Calculated properties

Crystal & System & Functional & Remark & Adsorption energy E_ads (negative = exothermic) [eV] \\
\hline
α-cristobalite SiO2(101) with 4.9 Si-CH3 per nm² and adsorbed SiH4 & adsorbed as the whole molecule, 0.61 per square nanometre & RPBE-D3//r2SCAN+rVV10 & not checked against measurements & -0.19 \\